First-principles data

crystal, space group, case, method, remark, result
trigonal BaHfK2O9W2, "P3m1, trigonal", -, r2SCAN, -, shear modulus G 120 GPa; modulus of elasticity 299 GPa
monoclinic B7F64FeSb8, "Pm, monoclinic", (10-1) facet, r²SCAN+rVV10, -, surface energy γ 0.19 J/m^2
hexagonal Mo8N7, "P-6m2, hexagonal", spin polarisation off, r2SCAN, -, crystallographic density D_x 9.11 g cm⁻³; cohesion energy 5.65 eV atom⁻¹; N(E_F) 0.356 per eV per atom
In2Ti5O12, C2/m, -, "a learned potential, on slabs that it relaxed and DFT didn't", -, "average surface energy of the equilibrium crystal shape from slabs relaxed with a machine-learned potential rather than DFT 0.77 J/m^2; area fraction of the dominant facet family in the Wulff shape (MLIP-relaxed slabs, no DFT relaxation) 30 %; flatness of the equilibrium crystal shape from slabs relaxed with a machine-learning potential rather than DFT 1.21; equilibrium morphology elongation (slabs optimised with an ML potential, not with DFT) 1.54; Wulff shape sphericity (MLIP-relaxed slabs, no DFT relaxation) 0.88"
orthorhombic BLi2Ni2, "Pbam, orthorhombic", -, r2SCAN, -, shear modulus G 43 GPa; modulus of elasticity 113 GPa
orthorhombic B2LuNi3, "Cmmm, orthorhombic", "(111) facet, spin polarisation off", r2SCAN, -, surface energy γ 2.15 J/m^2
Sc2Zr3N4, P-3m1, -, r2SCAN, the magnetic order is undecided, maximum local magnetic moment 0.06 μ_B; J_s 0.04 T; unsigned degree of spin polarisation at E_F 30 %
orthorhombic SeSnSr4Te, "I212121, orthorhombic", -, r²SCAN+rVV10, -, calculated bandgap 0.92 eV